Simulation summary

the gas-phase reaction NbF5(NH3) → NbF5 + NH3 was studied in a collision-limit estimate on CCSD(T)//PBE0-D3(BJ) (remark: not checked against measurements), where its upper limit of log10 k∞ (k∞ in s⁻¹) at 200 °C equals 3.8, its upper limit of log10 k∞ (k∞ in s⁻¹) at 300 °C equals 6.1 and its upper limit of log10 k∞ (k∞ in s⁻¹) at 400 °C equals 7.6.
HCl attack on a Ga(OH)F(H$_2$O)-NHGa(OH)$_2$(H$_2$O) cluster representing GaN with Ga–N bond rupture in aqueous medium (3 further explicit waters, etchant at 1 mol/L, its parts already together, a path on which the metal first binds the new group) was studied in r²SCAN-D4/SMD//B3LYP-D4 (remark: this method missed its lab check; the change with temperature is unreliable; the metal has fewer neighbors than in many solids, so may react far more easily than its film; the metal may hold too few waters; ωB97M-V's barriers on metals are below measured ones; forms with a further bridge, which can be much lower, were left out), where its common logarithm of the transition-state theory (TST) rate per bond per second with 1 molar pre-associated etchant at 80 °C equals 4.7.
Within r²SCAN with semicore states, a Ga atom (bonded to 4 O at 1.85 to 1.90 Å) in amorphous 1:4:1 indium-gallium-zinc oxide (defect-free, quenched sample 5) (remark: such values missed their lab check; a learned potential made the glass; the sign means little, as η is near 1) is found to have a C_Q(⁷¹Ga) of 14.5 MHz.
polar orthorhombic (Pca21) ZrO2 with Ba on 6.25% of the cation sites and Ta on 12.5% of the cation sites (stress-free, one quasi-random Zr26Ta4Ba2O64 cell, uniform polarization reversal through the tetragonal structure) was studied in DFT-LDA (remark: the same calculation in r2SCAN+rVV10 missed its lab check; real films switch at far lower fields), where its homogeneous-switching coercive field from the path's steepest slope, forward equals 11.7 MV/cm and its E$_c$ (intrinsic, max. path slope, backward) equals 11.5 MV/cm.